Within HSE06 on r2SCAN geometries, an O atom (bonded to 2 In and 1 Zn; 2.61 Å from the defect) at interstitial H (charge -1; as a hydroxyl; nearest metals Zn at 2.4 Å, In at 2.5 Å, Zn at 2.5 Å, Zn at 2.9 Å and Ga at 3.1 Å) in reduced-density amorphous InGaZnO4 (ρ = 4.75 g cm⁻³) (remark: such values missed their lab check; a learned potential made the glass; metals trap two of the electrons, and in HSE06 such forms are almost never as stable as charge +1) is found to have a quadrupole coupling C_Q of ¹⁷O of 6.51 MHz.

Within r2SCAN ΔSCF on HSE06 geometries, an Al atom (bonded to 4 N at 1.90 to 1.91 Å; 3.4 Å from the defect's centre; 1.0 Å into the Al0.25Ga0.75N from the interface at the N face (000-1) of GaN) at interstitial H (charge +1; 0.2 Å into the GaN from the interface at the N face (000-1) of GaN) in a stack of epitaxial Al0.25Ga0.75N on GaN(0001) with no misfit strain relaxation (remark: atoms' shifts narrowly missed their lab check; one small model of the interface; the alloy is an ordered stand-in; the frozen core made Al's shifts 12% off in test molecules) is found to have a core-level Al 2p binding-energy shift (relative to the mean line inside the Al0.25Ga0.75N without the defect) of 0.35 eV.

Within r2SCAN+rVV10, an unsupported (-111) nanosheet comprising 10 cationic layers of m-Hf0.5Zr0.5O2 (P21/c) (Hf planes alternating with Zr planes, no capping or adsorbates) (remark: not checked against measurements) is found to have a mean cation Bader charge in cation layer 1 (counted from the face with the higher vacuum level) of 2.63 e, a mean cation Bader charge in cation layer 2 (counted from the face with the higher vacuum level) of 2.67 e, a mean cation Bader charge in cation layer 3 (counted from the face with the higher vacuum level) of 2.66 e, a mean cation Bader charge in cation layer 4 (counted from the face with the higher vacuum level) of 2.67 e, a mean cation Bader charge in cation layer 5 (counted from the face with the higher vacuum level) of 2.67 e and a mean cation Bader charge in cation layer 6 (counted from the face with the higher vacuum level) of 2.66 e.

Within r2SCAN ΔSCF on r2SCAN+rVV10 geometries, an O atom (bonded to C, and to Si of the surface; O-C 1.28 Å, O-surface Si 1.82 Å) of intact adsorbed W(CO)6 on uncovered (111) face of CoSi2 with a terminal silicon–cobalt–silicon trilayer (θ = 0.91 nm⁻²) (remark: its lab check passed, but had no case like this; partly dissociated, with a bond stretched by over 18%; at best metastable, as a reacted form is lower) is found to have a core-level O 1s binding energy (from the Fermi level, calibrated to one measured line) of 532.11 eV.

Within HSE06, oxygen-vacancy–nitrogen complex near the interface of an amorphous HfO2 film on amorphous In3GaZn2O8 (z = 0.0 Å into amorphous HfO2, with z = 0 at interface 2) (remark: one site in one model; a metastable level; the glass itself may hold the carrier; this method missed its lab check) is found to have a transition level above valence band of amorphous In3GaZn2O8 (0/-1) of 1.70 eV.

Within r2SCAN+rVV10//rev-vdW-DF2, the (100) surface of IrSi (Pnma) (outer planes as cut: Ir2/Si/Si/Ir2 at depths of 0.0/1.0/1.8/2.8 Å, axes: 5.6 × 3.3 × 6.3 Å) (remark: not checked against measurements) is found to have a surface energy (at mid-range chemical potentials) of 3.63 J/m².

the gas-phase ion-pair formation e⁻ + GaHBr2 → GaHBr⁺ + Br⁻ + e⁻ was studied in r2SCAN-D4//ωB97X-D3(BJ) (remark: not checked against measurements), where its thermochemical threshold energy at 0 K equals 7.91 eV.

Within r2SCAN on r2SCAN+rVV10 geometries, a free-standing (10-11) film of 6 cation layers cut from hexagonal (P-3m1) La2O3 (clean slab, indexed to a 3.9 × 3.9 × 6.1 Å bulk cell) (remark: not checked against measurements) is found to have a surface energy (mean of both faces) of 1.30 J/m², an energy relative to the bulk hexagonal (P-3m1) phase of 369.3 meV per cation and a magnitude of the difference between its faces' vacuum levels of 0.01 eV.

Within r²SCAN, Ga (Cmcm) (remark: not checked against measurements; the lattice has imaginary phonons at 295 K in one or more functionals) is found to have a Fermi surface area summed over both spins of 42.6 Å⁻², a mean Fermi velocity of 16.7 ×10⁵ m/s and a density of states at the Fermi level of 0.309 states/(eV atom).

the elementary step MoF4* + * → MoF3* + F* on Mo3Si(110) with Si termination was studied in RPBE//rev-vdW-DF2 (remark: this method puts whole depositions too far uphill; a bond is so stretched that an adsorbate may be little more than its pieces), where its reaction energy (each species adsorbed separately) equals -0.55 eV.

An O atom (neighbours Ga at 1.83 Å (which has 3 O), Ga at 1.84 Å (4 O), Zn at 2.00 Å (4 O); 3.09 Å from the defect) at an O vacancy (charge +1; the missing O was bonded to 2 Ga and 1 Zn; nearest metals Ga at 1.8 Å, Ga at 1.9 Å, Zn at 2.6 Å, Ga at 3.5 Å and Ga at 3.8 Å) in non-crystalline Ga-Zn oxide of metal composition Ga:Zn = 1:1 was studied in LAK on r2SCAN geometries (remark: not checked against measurements; a learned potential made the glass; this form is never the stable one in HSE06), where its isotropic ¹⁷O hyperfine coupling equals -29.4 MHz, its principal ¹⁷O hyperfine value (smallest in size) equals -20.7 MHz, its principal ¹⁷O hyperfine value (middle in size) equals -20.9 MHz and its principal ¹⁷O hyperfine value (largest in size) equals -46.8 MHz.

Within PBEsol on r2SCAN+rVV10 geometries, Y-doped rutile TiO2 with 2 Y replacing Ti and 1 O vacancy per 8 formula units (lowest-energy config. found, fully strained (101) epi film on IrO2, SG P1, ideal rutile a, b, c axes) (remark: this method missed its lab check; the rutile cell is partly reconstructed) is found to have an optical permittivity along a of 5.70, an optical permittivity along b of 5.61 and an optical permittivity along c of 6.04.

layered hexagonal phase of GaN with an yttrium cation fraction of 33.3%, constrained to stay flat (wz (0001) in-plane lattice, ε∥ = +3%, 1 SQS, Ga32Y16N48) was studied in r2SCAN+rVV10, where its volume per cation site equals 25.88 Å³, its c/a ratio equals 1.395 and its mean in-plane stress (positive if tensile) equals -3.0 GPa.

the gas-phase reaction ZnMe(NMe2) → Zn(NMe2) + Me was studied in a collision-limit estimate on PBE0-D3(BJ) (remark: not checked against measurements), where its log10 of an upper bound on the high-pressure rate constant in s⁻¹ (200 °C) equals -15.6, its log10 of an upper bound on the high-pressure rate constant in s⁻¹ (300 °C) equals -9.7 and its log10 of an upper bound on the high-pressure rate constant in s⁻¹ (400 °C) equals -5.5.

The reaction O-WCl4* + SiH4 → O-WHCl3* + SiH3Cl (ligand swap with a co-reactant; following O-H* + WCl5 → O-WCl4* + HCl; the grafted W is bonded to one O and one OH of the surface) on silanol-terminated SiO2(101) in the α-cristobalite structure, αOH = 4.9 OH/nm² (single silanols only) (in-plane supercell area 1.63 nm²) was studied in r2SCAN+rVV10 (remark: not checked against measurements), where its activation barrier (from the adsorbed state) equals 0.84 eV, its transition-state energy (relative to the separated reactants) equals 0.54 eV, its reverse barrier (from the adsorbed products) equals 0.65 eV and its overall barrier (largest rise from any state to a later one, desorption included) equals 0.84 eV.

CH3C(CH3)NC(CH3)N on the mixed aluminum/nickel-terminated NiAl (110) surface was studied in optB88-vdW//rev-vdW-DF2 (remark: the same calculation in rev-vdW-DF2 missed its lab check), where its formation energy (against CH4(g), NH3(g) and H2(g)) equals 4.27 eV.

Within CCSD(T)//ωB97X-D3(BJ), the gas-phase dissociative electron attachment e⁻ + NEt3 → CH3CH2N(CH2)CH2CH3⁻ + CH3 (parent molecule: triethylamine) (remark: not checked against measurements) is found to have a thermochemical threshold energy at 0 K of 3.46 eV.

the gas-phase dissociative ionization e⁻ + SnCl2(thf) → SnCl(thf)⁺ + Cl + 2 e⁻ (thf: tetrahydrofuran) was studied in B2GP-PLYP-D3(BJ)//ωB97X-D3(BJ) (remark: not checked against measurements), where its thermochemical threshold energy at 0 K equals 9.93 eV.

CF2 adsorbed on TiN(111), with a full layer of NH in the places of the next N (coverage 1.08 per nm², intact) was studied in rev-vdW-DF2 (remark: an idealized termination; at best metastable, as a reacted form is lower in r2SCAN+rVV10), where its shortest bond from adsorbate C to surface Ti equals 2.13 Å.

the reaction MoO2F2* → MoO2F* + F* on Mo(321) was studied in harmonic transition-state theory on rev-vdW-DF2 (remark: this method missed its lab check on barriers; it probably has a faster way to split), where its log10 of the forward rate constant in s⁻¹ (200 °C) equals 8.7, its log10 of the forward rate constant in s⁻¹ (300 °C) equals 9.5, its log10 of the forward rate constant in s⁻¹ (400 °C) equals 10.0, its log10 of the backward rate constant in s⁻¹ (300 °C, per site at unit coverages) equals 3.1 and its log10 of the reaction probability per collision from the gas (300 °C) equals 0.0.

OH elimination from gaseous RuO2(OH)2⁺ yielding RuO2(OH)⁺ was studied in ωB97M-V//ωB97X-D3(BJ) (remark: not checked against measurements), where its dissociation energy at 0 K equals 2.57 eV.

Within r2SCAN+rVV10, an O vacancy near the interface of GeO2 on Ge(001) (0.6 Å into the amorphous GeO2 from interface 1, total charge 0, reaction: Ge-Ge + HF → Ge-F + H-Ge) (remark: one path at one site in one model; the bonds that change differ from those named; may include a change elsewhere in the stack; not checked against measurements) is found to have a forward barrier of 0.96 eV.

A substitutional Ru impurity at the Mo site in MoN (molybdenum mononitride) (Pnma) (element-rich limits at μi = μi(pure element) or where a vacancy formation energy reaches zero, other compounds neglected) was studied in RPBE on r2SCAN geometries (remark: not checked against measurements; the perfect host can distort, which makes this less sure), where its solution energy (Mo-rich, Ru from bulk Ru) equals 1.80 eV and its solution energy (N-rich, Ru from bulk Ru) equals 1.36 eV.

L12 Rh3Ta (grain-boundary-free, perfectly rough surfaces (p = 0), orientationally averaged) was studied in RPBE + a Boltzmann size-effect model (remark: not checked against measurements; its bulk resistivity comes from a calculation that missed its lab check), where its square-wire resistivity at 295 K (5 nm wide) equals 29.4 μΩ cm, its square-wire resistivity at 295 K (10 nm wide) equals 19.5 μΩ cm, its square-wire resistivity at 295 K (20 nm wide) equals 14.4 μΩ cm and its square-wire resistivity at 295 K (50 nm wide) equals 11.3 μΩ cm.